Calculations on the (11-23) surface plane of Pr2Rh3Ge (R-3m) with RPA, on RPBE's structures yield an adsorption energy ΔE_ads of O at the random-phase approximation (RPA) level of -2.02 eV.
With RPA, on RPBE's structures, we obtain for the (100) surface plane of Y2Sc3Rh2 (C2/c) (sites: 1) an adsorption energy ΔE_ads of O at the random-phase approximation (RPA) level of -3.81 eV, a RPA adsorption energy of OH of -2.73 eV and a RPA adsorption energy of O relative to that of OH of -1.08 eV.